Computed values

Within r2SCAN, Ag at the Pt position in trigonal PtIr2 [P-3m1, trigonal] (1 out of 9) is found to have a substitution energy E_sub of 0.72 eV.

Within r2SCAN+rVV10, Co at the Rh position in cubic SnRhZrLi [F-43m, cubic] (1 out of 8) is found to have a substitution energy E_sub of 1.48 eV.

Within optB88-vdW, Zn at the Al position (next to 3 As and 1 P) in monoclinic Al3Ga5P6As2 [Cm, monoclinic] (1 out of 6) (remark: doubtful: it includes the strain energy of another functional's geometry) is found to have a substitution energy E_sub of 1.34 eV.

Cd at the Al position (next to 5 Al, 4 Ni, 4 Ru and 1 Ti) in tetragonal Al2NiRu2Ti [P4mm, tetragonal] (1 out of 8) was studied in PBEsol, where its substitution energy E_sub equals 1.97 eV.

Within PET-OMat-S (machine-learned potential), Hg at the Cd position (next to 4 Te) in trigonal Cd2PbSTe2 [P3m1, trigonal] (1 out of 8) is found to have a substitution energy E_sub of 0.63 eV.

Pb at the Ag position in cubic Ag3Te [Pm-3m, cubic] (1 out of 24) was studied in MS-PBEl (remark: doubtful: it includes the strain energy of another functional's geometry), where its substitution energy E_sub equals 0.63 eV.

Within r2SCAN, H substituting for N in Ca4Pd2N [I4/mmm] (1 in 5) is found to have a substitution energy E_sub of 0.81 eV.

Hg substituting for Zn in chalcopyrite ZnSiP2 [I-42d] (1 in 10) was studied in LDA (remark: doubtful: it includes the strain energy of another functional's geometry), where its substitution energy E_sub equals 0.98 eV.